Calculations on a surface Ir atom (bonded to 9 Ir, and to 2 C of the adsorbate; level with the adsorbate-free surface's top heavy atom; one of 2 alike) beside intact adsorbed benzotriazole on pristine Ir(111) (at a coverage of 0.98/nm²) with PBEsol ΔSCF on r2SCAN+rVV10 geometries (remark: its lab check passed, but had no case like this) yield an Ir 4f7/2 binding energy (referenced to the Fermi level, calibrated to one measured line) of 60.51 eV and an Ir 4f7/2 core-level shift with respect to the substrate line of -0.30 eV.